Computed values

TM run on In2BAs3 in I4/mmm (remark: doubtful) finished: density of states within about 0.2 eV of the Fermi level = 0.541 states/eV per atom